compound & symmetry & case & method & ΔE_sub [eV] \\
\hline
Al2FeMn & No. 119 & Ga dopant on an Al site (Ga_Al) (site 2 of 2), 1 of 18 replaced & PET-OMat-S (machine-learned potential) & 0.3 \\